Simulation summary

bare W(110) slab, reaction HfCp(NMe2)3 → C11H22HfN3* + H* (by C-H scission; HfCp(NMe2)3 = (cyclopentadienyl)tris(dimethylamido)hafnium) at a full inhibitor layer of N,N-dimethylaniline (bound by PhNMe2 → C8H10N* + ½ H2; 2.0 per nm²), 1.48 nm² cell
functional: r2SCAN+rVV10
qB(reacting W, TS) from Bader charge analysis: 0.14 e
qB(reacting C, TS) from Bader charge analysis: 0.44 e
qB(reacting H, TS) from Bader charge analysis: -0.29 e